DFT results

Formula & Space group & System & Functional & Remark & Result \\
\hline
tin cadmium telluride SnCd$_{3}$Te$_{4}$ & I$\bar{4}$2m & - & PBEsol & - & energy of formation -0.24 eV/atom \\
Ni$_{2}$CuGa intermetallic & P4/mmm & - & HSE06 & - & bulk modulus 173 GPa \\
Mg$_{2}$ScPd$_{3}$ intermetallic & P4/mmm & - & BEEF-vdW & - & lowest optical phonon at the zone centre (negative if imaginary) 81.20 cm⁻¹ \\
V2WMo & Fm-3m & - & PBEsol & without LO-TO splitting & top optical phonon 294 cm-1 \\
zinc-blende SiGe & F$\bar{4}$3m & -1% biaxial strain in the (110) plane & Tersoff (force field) & - & energy relative to the unstrained cell 2.593 meV/atom; mean in-plane stress, positive in tension -1.982 GPa \\
La2CCl2 & P-3m1 & - & rVV10 & - & energy of formation -1.55 eV/atom \\
calcium yttrium zinc germanide CaYZn$_{2}$Ge$_{2}$ & P$\bar{3}$m1 & on the lattice of CaYCu2Ge2 & PET-OMat-S (machine-learned potential) & without LO-TO splitting & top optical phonon 252 cm-1 \\
Cu$_{2}$YGeAs & I4mm & on the lattice of YRu2GeAs & r2SCAN+SOC & doubtful & density of states within about 0.2 eV of the Fermi level 0.398 states/eV per atom \\